Computed values

Ti2AlC(0001) on a ZnSe(110) substrate, coincidence cell 2; r2SCAN+rVV10 with HSE06 band edges (remark: this method failed a lab check: a barrier's change between two metals on one substrate); electron barrier: 0.303 eV; hole barrier: 2.04 eV
amorphous Al0.7Si0.3O1.65 on GaN; r2SCAN with hybrid band edges (remark: a learned potential made the glass; this method failed a lab check: barrier for electrons); electron barrier: 3.33 eV
Ti(10-10) on a PbZrO3(011) substrate; r2SCAN+rVV10 with HSE06 band edges (remark: this method failed a lab check: a barrier's change between two metals on one substrate); electron barrier: 0.748 eV; hole barrier: 2.79 eV
C2/m Ni3Sn4(100) on Pnma BaCu2S2(100); r2SCAN+rVV10 with HSE06 band edges (remark: this method failed a lab check: a barrier's change between two metals on one substrate); electron barrier: 1.43 eV; hole barrier: 0.598 eV
Rh(110) on a ZnSiN2(010) substrate; r2SCAN+rVV10 with HSE06 band edges (remark: this method failed a lab check: a barrier's change between two metals on one substrate); electron barrier: 2.63 eV; hole barrier: 2.25 eV
Rh(001)–Zr-terminated CaZrO3(010) (orthorhombic perovskite structure) interface; r2SCAN+rVV10 with HSE06 band edges; electron barrier: 2.74 eV
PtGe2(101) on a KCl(100) substrate; r2SCAN+rVV10 with HSE06 band edges (remark: this method failed a lab check: a barrier's change between two metals on one substrate); electron barrier: 2.48 eV; hole barrier: 4.12 eV
P21/m NbSe3(10-1) on P42/nmc HfO2(100); r2SCAN+rVV10 with HSE06 band edges (remark: this method failed a lab check: a barrier's change between two metals on one substrate); electron barrier: 3.64 eV; hole barrier: 2.67 eV
TiN(100) on a Ba2HfS4(001) substrate; r2SCAN+rVV10 with HSE06 band edges (remark: this method failed a lab check: a barrier's change between two metals on one substrate); electron barrier: -0.0846 eV; hole barrier: 1.71 eV
Rh(111)–LaAlO3(10−14) (rhombohedral perovskite structure) interface; r2SCAN+rVV10 with HSE06 band edges; electron barrier: 2.09 eV
MgCu2(100) on a BaO(100) substrate; r2SCAN+rVV10 with HSE06 band edges (remark: this method failed a lab check: a barrier's change between two metals on one substrate); electron barrier: 0.613 eV; hole barrier: 2.61 eV
I4/mmm In(001) on Pc Ag2ZnSiS4(010); r2SCAN+rVV10 with HSE06 band edges (remark: this method failed a lab check: a barrier's change between two metals on one substrate); electron barrier: 1.25 eV; hole barrier: 1.73 eV
ZrIr3(100) on a cubic LaAlO3(100) substrate, coincidence cell 3; r2SCAN+rVV10 with HSE06 band edges (remark: this method failed a lab check: a barrier's change between two metals on one substrate); electron barrier: 0.729 eV; hole barrier: 4.14 eV
Ag(111) on a Mg2Si(111) substrate; r2SCAN+rVV10 with HSE06 band edges (remark: this method failed a lab check: a barrier's change between two metals on one substrate); electron barrier: 0.121 eV; hole barrier: 0.417 eV
Tm/GaAs(100) Schottky contact; r2SCAN with HSE06 band edges (remark: this method failed a lab check: a barrier's change between two contacts on one III–V crystal; this method failed a lab check: a barrier's change between two nitrides or other such compounds on Si or Ge; 4f levels left out); electron barrier: 0.0598 eV; hole barrier: 1.17 eV [experiment: Tm on GaAs: Schottky barrier for electrons 0.72 eV (film, 1e+16 carriers per cm³, MOCVD-grown GaAs, metal deposited in UHV, I-V)]
TiSi2(010) [Cmcm] on an In4Se3(100) substrate, coincidence cell 2; r2SCAN+rVV10 with HSE06 band edges (remark: this method failed a lab check: a barrier's change between two metals on one substrate); electron barrier: 0.171 eV; hole barrier: 0.452 eV
Zn(10-10) on a ferroelectric orthorhombic HfO2(110) substrate; r2SCAN+rVV10 with HSE06 band edges (remark: this method failed a lab check: a barrier's change between two metals on one substrate); electron barrier: 2.01 eV; hole barrier: 4.03 eV
Ca/AlAs(110) Schottky contact; r2SCAN with HSE06 band edges (remark: this method failed a lab check: a barrier's change between two contacts on one III–V crystal; this method failed a lab check: a barrier's change between two nitrides or other such compounds on Si or Ge); electron barrier: 0.474 eV; hole barrier: 1.52 eV
HfC(100) on an AgI(100) substrate; r2SCAN+rVV10 with HSE06 band edges (remark: this method failed a lab check: a barrier's change between two metals on one substrate); electron barrier: 1.12 eV; hole barrier: 1.16 eV
AuSn(0001) on a GdNbO4(010) substrate; r2SCAN+rVV10 with HSE06 band edges (remark: this method failed a lab check: a barrier's change between two metals on one substrate; 4f levels left out); electron barrier: 1.07 eV; hole barrier: 4.12 eV
Bi(0001) on LaOCl(001) (matlockite structure); r2SCAN+rVV10 with HSE06 band edges; electron barrier: 2.09 eV
Pmmn CuTe(001) on Cmcm CsCuO(110); r2SCAN+rVV10 with HSE06 band edges (remark: this method failed a lab check: a barrier's change between two metals on one substrate); electron barrier: 1.54 eV; hole barrier: 0.645 eV
Pd2Si(0001) on a WS2(0001) substrate; r2SCAN+rVV10 with HSE06 band edges (remark: this method failed a lab check: a barrier's change between two metals on one substrate); electron barrier: 0.531 eV; hole barrier: 0.973 eV
Ag(110) on a CuInS2(110) substrate; r2SCAN+rVV10 with HSE06 band edges (remark: this method failed a lab check: a barrier's change between two metals on one substrate); electron barrier: 0.286 eV; hole barrier: 0.903 eV